Calculated properties

With PET-OMat-S (machine-learned potential), we obtain for HfTi2N2O (space group I4mm) (-4.5% biaxial strain in the (001) plane) a strain energy E_s of 88.80 meV/atom and a mean biaxial stress (tension positive) of -32.22 GPa.